DFT results

According to r2SCAN+rVV10, CuIn31P31I in R3m (no spin) has a formation energy of -0.32 eV per atom.
At the r2SCAN+rVV10 level, the (100) face of monoclinic Mg2N4SiSn in Pc, No. 7 shows a surface energy of 2.10 J/m².